First-principles data

In₂TiF₆ (space group P3̄m1) by r²SCAN+U => minimum titanium–fluorine bond distance d_min 1.88 Å, minimum indium–fluorine bond distance d_min 2.69 Å
Pd₂CuAu₂ (space group C2/m) by DFT-r2SCAN => minimum copper–gold bond distance d_min 2.69 Å, minimum palladium–copper bond distance d_min 2.69 Å
CsLiGa₂I₈ (space group R3̄) by r²SCAN+rVV10 => minimum gallium–iodine bond distance d_min 2.55 Å, minimum lithium–iodine bond distance d_min 3.00 Å, minimum cesium–iodine bond distance d_min 4.13 Å
NaMgSbTe3 (space group P21/m) by r²SCAN+rVV10 => minimum magnesium–tellurium bond distance d_min 2.78 Å, minimum antimony–tellurium bond distance d_min 2.84 Å, minimum sodium–tellurium bond distance d_min 3.27 Å
C₂H₁₁N₂O₄P (space group P2₁/c) by r²SCAN+rVV10 => minimum hydrogen–oxygen bond distance d_min 1.00 Å, minimum hydrogen–nitrogen bond distance d_min 1.04 Å, minimum carbon–hydrogen bond distance d_min 1.09 Å, minimum phosphorus–oxygen bond distance d_min 1.52 Å
PrPd₂As₂ (space group I4/mmm) by DFT-r2SCAN => NN As–As separation 2.51 Å, minimum palladium–arsenic bond distance d_min 2.54 Å, minimum praseodymium–arsenic bond distance d_min 3.29 Å
Rb₂Pb(SeO₃)₂ (space group R3̄m) by DFT-r2SCAN => minimum selenium–oxygen bond distance d_min 1.70 Å, minimum lead–oxygen bond distance d_min 2.56 Å, minimum rubidium–oxygen bond distance d_min 3.00 Å
Rb₃La₃PaSe₈ (space group R3̄m) by r²SCAN+rVV10 => minimum protactinium–selenium bond distance d_min 2.89 Å, minimum lanthanum–selenium bond distance d_min 3.01 Å, minimum rubidium–selenium bond distance d_min 3.46 Å
Y5PtTe4 (space group I4/mmm) by r²SCAN+rVV10 => minimum yttrium–platinum bond distance d_min 2.67 Å, minimum yttrium–tellurium bond distance d_min 3.06 Å
PdHf3S6 (space group R-3) by DFT-r2SCAN => minimum hafnium–sulfur bond distance d_min 2.53 Å, minimum palladium–sulfur bond distance d_min 2.61 Å
RbPbNpCl6 (space group P-31c) by r²SCAN+U => minimum neptunium–chlorine bond distance d_min 2.76 Å, minimum lead–chlorine bond distance d_min 2.90 Å, minimum rubidium–chlorine bond distance d_min 3.33 Å
Cs4AcU3Se8 (space group R-3m) by r²SCAN+rVV10 => minimum uranium–selenium bond distance d_min 2.99 Å, minimum actinium–selenium bond distance d_min 3.09 Å, minimum cesium–selenium bond distance d_min 3.55 Å